crystal; space group; system; functional; remark; result
the gas-phase dissociative electron attachment e⁻ + IrClBr2 → IrBr2 + Cl⁻; -; -; PBE0-D3(BJ)//ωB97X-D3(BJ); not checked against measurements; reaction threshold energy from thermochemistry at 0 K -0.88 eV
RuAl; Pm-3m; in uniaxial strain normal to (100), lateral lattice held; DFT (PBEsol); "the structure may change to another form before the highest stress; past the first instability in r2SCAN"; "tensile Cauchy stress σ at a strain of 27% 35.6 GPa; tensile Cauchy stress σ at a strain of 30% 35.6 GPa; tensile Cauchy stress σ at a strain of 33% 35.9 GPa; tensile Cauchy stress σ at a strain of 36% 36.5 GPa; tensile Cauchy stress σ at a strain of 39% 37.3 GPa; tensile Cauchy stress σ at a strain of 42% 38.1 GPa"
low-cristobalite SiO2(101) with 4.9 single silanol groups per square nanometre; -; "reaction O-SiMe3* + SiH2Cl2 → O-SiH2Cl* + SiMe3Cl (inhibitor's displacement; following O-H* + SiMe3(NMe2) → O-SiMe3* + HNMe2; the grafted Si is bonded to one O of the surface), cell cross-section 1.63 nm² parallel to the surface"; r²SCAN+rVV10; "not checked against measurements; other bonds change too"; "reaction energy from separated reactants to separated products 0.02 eV; reaction energy ΔE, separated reactants → adsorbed products (before desorption) -0.36 eV; desorption energy of the gas-phase product 0.38 eV"
gas-phase MoCl5 + Zn(C2H5)2 ligand-exchange product complex before dissociation into Mo(C2H5)Cl4 and Zn(C2H5)Cl; -; spin doublet; PBE0-D3(BJ)//ωB97X-D3(BJ); not checked against measurements; relative enthalpy ΔH at 298 K (isolated reactants taken as zero) -172.8 kJ/mol
hydroxylated bixbyite In2O3 (111) slab, 3.4 bridging OH per nm², 1.1 OH per nm² replaced by Br; -; reaction OH(surface) + 1/2 Br2(g) → Br(surface) + 1/2 O2(g) + 1/2 H2(g), simulation cell with a 1.78 nm² cross-section parallel to the surface; r²SCAN+rVV10; not checked against measurements; ΔEr averaged over coverage from 0 to this value 0.69 eV
hydrogen interstitial (H_i) in amorphous In-Ga oxide with In:Ga = 1:2; -; q = +1, O–H group with O–Ga = 1.95, 2.06 Å, O–In = 2.39 Å, H···O = 2.21 Å to the next O; r2SCAN meta-GGA; "a learned potential made the glass; this method's wavenumbers just missed their lab check"; "harmonic O–H stretch wavenumber 3638 cm-1; d_O-H 0.973 Å; QTAIM charge of H 0.60 e"
fluorite-type LuH2; Fm-3m; r2SCAN structure; PBEsol + Boltzmann transport with a constant relaxation time; the same calculation in r2SCAN missed its lab check on Hall coefficients for a constant mean free path; initial slope dρ_H/dB of the ordinary Hall resistivity at 295 K (negative if electron-like) 0.016 ×10⁻¹⁰ m³/C
transition state of the gas-phase ligand exchange Nb((CH3)3CN)(N(CH3)2)3 + BH3 → NbH((CH3)3CN)(N(CH3)2)2 + BH2N(CH3)2; -; step 2 of 2 along the singlet reaction coordinate; ωB97X-D3(BJ); -; "distance between the B and N atoms that become bonded in the reaction 1.41 Å; B–N Mayer BO (bond made in the reaction) 1.31"
unpassivated, adsorbate-free p(2x2) Ge(100) with asymmetric surface dimers; -; GeCl4 adsorbed, cell footprint 1.28 nm²; HSE06-D3(BJ)//r²SCAN+rVV10; not checked against measurements; molecular adsorption energy, E(surface + molecule) − E(surface) − E(molecule) -0.66 eV
α-In2Se3 bilayer whose upper layer (4-fold side down) shifts laterally from BcCaB to CaAbC over an AcBbA lower layer (4-fold side up); -; with -1% biaxial strain applied, stacking notation starts at the bottom, capitals mark anions; optB86b-vdW; "not checked against measurements; a layer's own planes slip at some shifts, so it may keep its form only by symmetry; sensitive to the choice of valence shells; a change to the β form may be easier than sliding"; "E_barrier for interlayer sliding 19.45 meV per unit cell; energy barrier per unit area for interlayer sliding 1.399 meV Å⁻²"
P42/nmc-phase Hf0.5Zr0.5O2 whose cation sites are 12.5% Gd and whose O sites are 3.12% vacant, the vacancies compensating the dopant; -; epitaxially strained to the (111) plane of the polar phase at -2% biaxial strain, in its own lowest-energy orientation, single Hf14Zr14Gd4O62 SQS; r2SCAN meta-GGA; "not checked against measurements; the tetragonal cell is distorted, and is tetragonal only on average; nearer to cubic than to tetragonal"; ⟨ε∞⟩ 4.81
BN; P63mc; inversion domain boundary of the type IDB* on (10-10); PBEsol on r²SCAN geometries; not checked against measurements; planar fault energy 825 mJ/m²
bare Cu(111); -; "bis(ethylcyclopentadienyl)ruthenium adsorbed on a full inhibitor layer of 3-hexyne (bound by hexyne → C6H9* + ½ H2; 2.7 per nm²), 1.48 nm² cell"; r²SCAN+rVV10; -; "closest Ru···H contact, Ru of the molecule to H of an inhibitor 2.91 Å; z-position of the precursor Ru relative to the top heavy atom of the undisturbed layer 2.3 Å; Bader charge of the adsorbate 0.02 e"
gas-phase dissociative electron attachment e⁻ + TaCl(OMe) → Ta(OMe) + Cl⁻; -; -; r²SCAN-D4//ωB97X-D3(BJ); "not checked against measurements; a ground state's spin is unsure"; reaction threshold energy from thermochemistry at 0 K 2.14 eV
Ti(CH3)Cl2(ads) → Ti(CH3)Cl(ads) + Cl(ads) on Al-terminated Al3Ti(110); -; -; harmonic transition-state theory on rev-vdW-DF2; "this method missed its lab check on barriers; no saddle was found on the path"; "log10 of the rate constant of the forward reaction in s⁻¹ at 200 °C 9.8; log10 of the rate constant of the forward reaction in s⁻¹ at 300 °C 10.6; log10 of the rate constant of the forward reaction in s⁻¹ at 400 °C 11.1; log10 of the reverse rate constant in s⁻¹ at 300 °C, per site at unit coverages 13.1"
gas-phase EI fragmentation pathway InCl2(NH2) + e⁻ → InCl(NH2) + Cl⁺ + 2e⁻; -; -; CCSD(T)//ωB97X-D3(BJ); not checked against measurements; reaction threshold energy from thermochemistry at 0 K 16.76 eV
dissociative (e,2e) reaction of gas-phase PbOCl2 leading to atomic Cl and rearranged PbOCl⁺; -; -; r²SCAN-D4//ωB97X-D3(BJ); not checked against measurements; reaction threshold energy from thermochemistry at 0 K 10.19 eV
the gas-phase dissociative electron attachment e⁻ + TeH(SMe) → TeH⁻ + SMe; -; -; PBE0-D3(BJ)//ωB97X-D3(BJ); not checked against measurements; reaction threshold energy from thermochemistry at 0 K 0.10 eV
SiBrI3(ads) → SiI3(ads) + Br(ads) on Si-terminated Mo3Si(110); -; -; RPBE//rev-vdW-DF2; not checked against measurements; surface reaction energy ΔE, each adsorbate in its own cell -0.47 eV
the gas-phase dissociative electron attachment e⁻ + SeO → Se + O⁻; -; -; r²SCAN-D4//ωB97X-D3(BJ); not checked against measurements; reaction threshold energy from thermochemistry at 0 K 3.17 eV
W (110), bare; -; "reaction HfCl4 → HfCl3* + Cl* at a full inhibitor layer of trichloro(propyl)silane (bound by Si(nPr)Cl3 → SiC3H7* + 3 Cl*; 1.3 per nm²), less one molecule per cell,, 1.48 nm² periodic slab, gas held at 10 Pa"; transition-state theory on rev-vdW-DF2//r²SCAN+rVV10; "not checked against measurements; the product can fall back, so it assumes a further step that takes 1 s; with estimated vibrations"; "base-10 logarithm of the per-site net rate in s⁻¹ at 150 °C, assuming no competing reactions 0.4; base-10 logarithm of the per-site net rate in s⁻¹ at 250 °C, assuming no competing reactions 0.4; base-10 logarithm of the per-site net rate in s⁻¹ at 350 °C, assuming no competing reactions 0.5"
HfO2(-111) (monoclinic, fluorinated, F coverage 18.3 nm⁻²); -; "surface Hf atom (bonded to 4 O and 4 F; 2.4 Å below the adsorbate-free surface's top heavy atom; one of 3 alike) beside intact adsorbed SiMe3(NMe2), θ = 0.76 nm⁻²"; r²SCAN ΔSCF on r²SCAN+rVV10 geometries; "its lab check passed, but had no case like this; the surface is metastable, as it has a lower form; a bond of the surface opens; less sure for a transition metal in a compound"; "binding energy offset of the hafnium 4f7/2 photoemission peak from the substrate's own peak 0.88 eV; Hf 4f7/2 CLS in the initial-state approximation, relative to the substrate peak 0.69 eV; final-state (screening) contribution to the Hf 4f7/2 binding energy shift from the substrate line 0.19 eV"
antipolar orthorhombic (Pbca) Hf0.5Zr0.5O2 with La on 6.25% of the cation sites and compensating vacancies on 1.56% of the O sites; -; clamped to the polar phase's (111) plane at -3% biaxial strain, in its own lowest orientation, one quasi-random Hf15Zr15La2O63 cell; r²SCAN+rVV10; -; "effective coordination number of oxygen 3.3; average bond length lav of O 2.122 Å"
stack of amorphous SiO2 on rutile SnO2(101); -; at interface 1; HSE06 hybrid DFT; "one small model of the interface; this method missed its lab check"; "valence band offset (VBM of rutile SnO2 less that of amorphous SiO2) -0.14 eV; conduction band offset (CBM of amorphous SiO2 less that of rutile SnO2) 4.75 eV"
the gas-phase reaction HfI4 + Si(OSiH3)3 → HfI3 + SiI(OSiH3)3; -; "second reactant: a molecular model of an E′ centre, which is a threefold Si with an unpaired electron; surface modeled: silica"; transition-state theory with Eckart tunneling on PW6B95-D3(BJ)//ωB97X-D3(BJ); "not checked against measurements; another of the model's groups binds in the highest saddle, which may lie too low; overstated, as the saddle lies below the reactants; strong spin-orbit coupling is left out"; "log10 k_HPL at 100 °C (k in cm³/molecule/s) -13.4; log10 k_HPL at 200 °C (k in cm³/molecule/s) -14.0; log10 k_HPL at 300 °C (k in cm³/molecule/s) -14.4; log10 k_HPL at 400 °C (k in cm³/molecule/s) -14.6"
gaseous ScF; -; name: scandium monofluoride; PBE0-D3(BJ)//ωB97X-D3(BJ); -; adiabatic ionization energy (AIE) 6.42 eV
C; Fd-3m; Li on C's site, charge +1, 2 unpaired electrons, Li relaxed off the site; r2SCAN meta-GGA; rough, as an atom is too loosely held to be harmonic; "Li–C stretching force constant for the 3 nearest C atoms among the neighbors of Li and of its initial site 13.9 eV/Å²; radial force constant for the 4th shortest Li–C contact (counting C atoms neighbouring Li or its unrelaxed site) 2.2 eV/Å²"
near-interface regular Si–O bond, a-HfO2 on a-SiO2; -; 1.3 Å into the amorphous SiO2 from interface 1, total charge 0, reaction: Si-O + H2O → Si-OH + H-O; r²SCAN + harmonic transition-state theory; "one path at one site in one model; only H's modes are counted; no tunnelling; not checked against measurements"; "forward H/D kinetic isotope effect at 125 °C 1.6; forward H/D kinetic isotope effect at 400 °C 1.5; hydrogen-to-deuterium isotope effect on the backward reaction rate at 125 °C 1.5; hydrogen-to-deuterium isotope effect on the backward reaction rate at 400 °C 1.4"
gas-phase reaction GeMe3(NHiPr) → GeMe3(NH2) + propene; -; -; CCSD(T)//PBE0-D3(BJ); not checked against measurements; reaction enthalpy at 298 K 63.7 kJ/mol
reaction NiCp(NO)* → Ni(Cp)* + NO* on Ni-terminated δ-Ni2Si(100) (axes b < a < c); -; -; optB88-vdW//rev-vdW-DF2; this method puts whole depositions too far uphill; surface reaction energy ΔE, each adsorbate in its own cell 0.02 eV
bare (111)-oriented silver surface; -; ordered monolayer of the thiol C6H5F9S (R-SH → RS* + ½ H2, R = 1H,1H,2H,2H-perfluorohexyl), packing density 3.47 molecules/nm², 1 per supercell; optB88-vdW on rev-vdW-DF2 geometries; "not checked against measurements; noisy by about 0.05 eV"; substrate work function before coating 4.77 eV
missing oxygen atom in amorphous Ga-Zn oxide with an Ga-to-Zn atomic ratio of 5:1; -; O environment 2Ga + 1Zn, 7-site mean; HSE06 hybrid DFT; "a learned potential made the glass; not checked against measurements; the RPA puts such levels lower in energy"; "Ec − ε(2+/0) 0.65 eV; +2/0 defect level depth below the conduction band edge (positive = below EC), after any hop to a lower-energy site in each charge state 0.48 eV; trap depth of ε(+2/0) below the CBM, no hop between the two charge states 0.67 eV"